First-principles data

We ran PBEsol on HfO2: the (−111) surface of monoclinic HfO2 with 3 F and 3 H added, structure 2c4268 and found that its energy relative to the starting structure is -1.59 eV.
When GaN: GaN with 1 O and 3 H added, and 1 Ga and 1 N removed, in charge state +1, structure 4f100c is calculated with PBEsol, the energy relative to the starting structure is -0.78 eV.
When Si: the Si(001) surface with 1 As, 1 P and 4 H added, structure 9f593d is calculated with PBEsol, the energy relative to the starting structure is -3.51 eV.
When SiC: 4H-SiC with 2 C, 1 F and 1 N added, in charge state +1, structure a51269 is calculated with PBEsol, the energy relative to the starting structure is -5.75 eV.
When MoS2: monolayer MoS2 with 1 Cl, 1 N and 1 H added, and 1 S removed, structure 913f02 is calculated with PBEsol, the energy relative to the starting structure is -1.70 eV.
We ran PBEsol on TiN: the TiN(001) surface with 1 Al and 2 H added, structure 0d10fc and found that its energy relative to the starting structure is -0.02 eV.
When Al2O3: α-Al2O3 with 1 O and 4 H added, in charge state +2, structure 4843d8 is calculated with PBEsol, the energy relative to the starting structure is -2.36 eV.
We ran r²SCAN on SiO2: α-quartz with 1 C, 2 O and 1 H added, and 1 Si removed, in charge state +1, structure 8617d0 and found that its energy relative to the starting structure is -1.58 eV.
We ran r²SCAN on Cu: the Cu(111) surface with 1 Cl, 2 Cu and 1 S added, structure 7a96c7 and found that its energy relative to the starting structure is -0.69 eV.